DFT results

SnPtS₂Se₂ (space group Pm), 2D sheet, 3 layers / LDA / mean electron effective mass 0.87 m_e
(001)-oriented rocksalt PbSe surface, 15.4 Å film / r2SCAN / ionization energy 4.49 eV
(010)-oriented Li₃Al₂GaO₆ surface (space group C2/m), 8.5 Å film / vdW-DF-C09 / electron affinity 2.72 eV
TiRhCoAl (space group P4mm) / MACE-MPA-0 (machine-learned potential) / volume 13.4 Å³/atom
(112̄0)-oriented Cr₃TaCN₃ surface (space group P3m1), 4.1 Å film / PBEsol (remark: doubtful) / work function 4.18 eV
BaS2 (space group Cmmm), (100) surface, 4.3 Å film / PBE / calculated smallest direct gap 1.782 eV
(010)-oriented TiSi surface (space group Cmmm), 16.7 Å film / PBE / surface energy 1.16 J/m2
(100)-oriented SnSiO₄ surface (space group Pmn2₁), 9.0 Å film / HSE06@PBE / ionization energy 7.73 eV
(010)-oriented NaLiSb₂Se₄ surface (space group Cm), 11.5 Å film / LDA / ionization energy 4.97 eV
(010)-oriented MgCdZn₂Te₄ surface (space group Cm), 6.6 Å film / LAK / calculated smallest direct gap 2.312 eV
Ge₄SnSiN₈ (space group Pm) / MACE-MPA-0 (machine-learned potential) / volume 13.0 Å³/atom
Zr₄Se₅S₃ (space group P1) / GFN1-xTB (tight binding) / highest zone-centre vibration of the computed cell 310.0 cm⁻¹ / energy of mixing from ZrS2 and ZrSe2 in the P21/c structure -17.68 meV/atom
(100)-oriented MoP₂ surface (space group C2/m), 14.7 Å film / MACE-MPA-0 (machine-learned potential) / surface energy 1.50 J/m2
HfGeSi₄N₈ (space group I4̄) / GFN1-xTB (tight binding) / shear modulus (Hill average) 60.84 GPa / Young's modulus (Hill average) 163.3 GPa / highest zone-centre vibration of the computed cell 855.1 cm⁻¹ / Poisson's ratio (Hill average) 0.342 / longitudinal speed of sound in a polycrystal 7.126 km/s / transverse speed of sound in a polycrystal 3.492 km/s
(100)-oriented ThCr2Si2-type LaPd₂As₂ surface, 4.3 Å film / PBE / calculated band gap 0.00 eV; vs measured: bulk LaPd2As2 (ThCr2Si2 type, collapsed tetragonal, I4/mmm): band gap 0 eV (a metal, no gap)
TiNbSi₄ (space group F222) / PET-MAD-S 1.6 (machine-learned potential) / bulk modulus 147 GPa